Calculated properties

1. amorphous HfO2 with 6.7 F per nm², etch step *HfF4 + *O + HF(g) + HF(g) → *HfF4-F + *O-H + HF(g) (HF splitting its H-F bond over HfF4 and O, with a second HF as the proton's relay), at a site where one Hf atom starts bonded to O at 1.96, O at 2.03, O at 2.03, F at 2.16, F at 2.18, F at 2.25, F at 2.43 Å, 1.19 nm² cell: r²SCAN+rVV10 (remark: not checked against measurements; a barrierless path may exist; a higher saddle may lie on the way; one patch of a glass that a learned potential made; one site of one small amorphous model; other bonds change too; the saddle covers only a later part of the step; the saddle may be that of another motion; the surface is metastable, as it has a lower form) overall activation barrier including product desorption (maximum energy increase from any state to a subsequent one) 1.07 eV
2. zinc-blende Si0.5Ge0.5, (V_Si + Ga_Si) complex, ordered compound, not a random alloy, M_tot(q = +1) = 0 μB, M_tot(q = 0) = 1 μB: r²SCAN (remark: the same atoms are lower as another defect; one charge would lose its carrier to a band) mass-weighted displacement ΔQ between charge states +1 and 0 4.63 amu^½ Å, max. atomic displacement, +1/0 0.42 angstrom